First-principles data

Formula	Space group	System	Theory	dNN(V–P) at q = +1 [Å]	off-centre displacement of the V atom at charge +1 [Å]	dNN(V–P) at q = 0 [Å]	off-centre displacement of the V atom at charge 0 [Å]	dNN(V–P) at q = -1 [Å]	off-centre displacement of the V atom at charge -1 [Å]
InAl3P4	P-43m	vanadium (V, which isn't a vacancy) on Al's site, an ordered alloy	HSE06	2.35	0.01	2.40	0.01	2.45	0.07